Simulation summary

compound, space group, case, theory, ionization potential [eV]
Sr2Br3F13, P-1, (010) surface, r2SCAN, 8.44